First-principles data

compound & space group & system & method & result \\
\hline
Ca₃BiP (calcium bismuth phosphide) & P2/m, no. 10 & - & r²SCAN+rVV10 & electrons per atom (filled shells, Bi 6s) 1.8; band centre from the Fermi level (filled shells, Bi 6s) -10.64 eV; electrons per atom (filled shells, Bi 6p) 4.9; band centre from the Fermi level (filled shells, Bi 6p) -2.06 eV; electrons per atom (filled shells, P 3p) 5.0; band centre from the Fermi level (filled shells, P 3p) -2.40 eV \\
LiBi₃S₅ (lithium bismuth sulfide) & C2/m, no. 12 & - & r²SCAN shifted to the HSE06 gap + spin-orbit coupling & calculated onset above band gap 0.04 eV; onset of direct absorption at 10 per μm 1.83 eV; direct absorption at 589 nm 27 per μm; efficiency of an ideal solar cell 0.5 μm thick by direct absorption 30.6 % \\
K₂Pr₂IrO₇ (potassium praseodymium iridium oxide) & R3̄c, no. 167 & - & r2SCAN & sizes of spin moments without 4f moments (with spin-orbit coupling, Ir) 1.11 μB \\
RbScGeS3 & P21/m & - & r²SCAN+rVV10 & volume 25.3 Å³/atom \\
Ti2IrAl & F-43m & - & r2SCAN & states at the Fermi level per eV per atom of its element (Ti 3d) 0.83; states at the Fermi level per eV per atom of its element (Ir 5d) 0.34; states at the Fermi level per eV per atom of its element (Al 3p) 0.062 \\
C8H24InPSi2 & P-1 & - & r²SCAN+rVV10 shifted to the HSE06 gap & onset of direct absorption at 1 per μm 5.10 eV; calculated onset above band gap 0.07 eV; onset of direct absorption at 10 per μm 5.62 eV; direct absorption at 589 nm 0.00 per μm; efficiency of an ideal solar cell 0.5 μm thick by direct absorption 0.0 % \\
Fr₂NaAmF₆ (francium sodium americium fluoride) & Fm3̄m, no. 225 & - & r2SCAN & net moment 0.60 μB/atom \\
Ba₆NiPd intermetallic & P3̄1c, no. 163 & - & r2SCAN & net moment 0.06 μB/atom \\
L12 NbZn₃ & Pm3̄m, no. 221 & - & r2SCAN & mean Bader charge (Nb) 0.84 e; mean Bader charge (Zn) -0.28 e \\
C₁₆H₁₂ & P2₁/c, no. 14 & - & r²SCAN+rVV10 & distance to the next valence band 0.00 eV \\
YVS₃ (yttrium vanadium sulfide) & Pnma, no. 62 & - & r2SCAN & bulk modulus 90 GPa \\
CsSnH (cesium tin hydride) & P2₁/m, no. 11 & 119Sn Mössbauer effect & r²SCAN+rVV10 & isomer shift against CaSnO3 or SnO2 (Sn) 2.15 mm/s; quadrupole splitting (Sn) 1.14 mm/s; field gradient Vzz (Sn) -13.1 ×10²¹ V/m²; field gradient's asymmetry (Sn) 0.52 \\
FeNiAu intermetallic & Imm2, no. 44 & - & r2SCAN & mean Bader basin volume (Fe) 10.5 Å³; mean Bader basin volume (Ni) 11.6 Å³; mean Bader basin volume (Au) 18.4 Å³ \\
Zr₉V₄S (zirconium vanadium sulfide) & Cmcm, no. 63 & - & r2SCAN & log moment slope with log volume 8.80; hydrostatic bulk modulus 96.6 GPa \\
Hf₆O (hafnium oxide) & R3̄, no. 148 & - & r2SCAN & mean Bader basin volume (Hf) 21.0 Å³; mean Bader basin volume (O) 10.1 Å³ \\
Sr₂Rh₃Ga intermetallic & R3̄m, no. 166 & - & r2SCAN & interband ε2 (0.5 eV) 44; interband ε2 (0.75 eV) 45; interband ε2 (1 eV) 37; interband ε2 (1.25 eV) 29; interband ε2 (1.5 eV) 22; interband ε2 (2 eV) 21 \\
Ac₂GaSi (actinium gallium silicide) & P2₁/m, no. 11 & - & r2SCAN & energy of formation -0.67 eV/atom \\
Fe₆Al₅ intermetallic & C2/m, no. 12 & - & r2SCAN & plasma frequency 3.70 eV; rms Fermi velocity 4.23 ×10⁵ m/s; resistivity times mean free path 18.9 ×10⁻¹⁶ Ω m²; lowest plasma frequency 3.49 eV; highest plasma frequency 3.86 eV; resistivity times mean free path along best axis 15.6 ×10⁻¹⁶ Ω m² \\
Y₄PdAl₁₂ intermetallic & Im3̄m, no. 229 & - & r2SCAN & interband ε2 (3 eV) 19; interband ε2 (5 eV) 8.2 \\
Tl2NpI2Br4 & C2/m & - & HSE06 & calculated band gap 2.55 eV \\
ScRh₂Sb (scandium rhodium antimonide) & P4/mmm, no. 123 & - & r2SCAN & colour CIELAB (L*) 77; colour CIELAB (a*) -1; colour CIELAB (b*) 4; colour CIELAB (C*) 4 \\
La2Pd2In3 & C2/m & - & r2SCAN & permittivity at 633 nm (ε1) -6.9; permittivity at 633 nm (ε2) 19 \\
K₅AuBr₄ (potassium gold bromide) & C2/m, no. 12 & - & r²SCAN+rVV10 & volume 35.1 Å³/atom \\
TiNb3 & P4/mmm & - & r2SCAN & width of hyperbolic range 0.00 eV; mean interband ε2 from 800 to 2500 nm 49 \\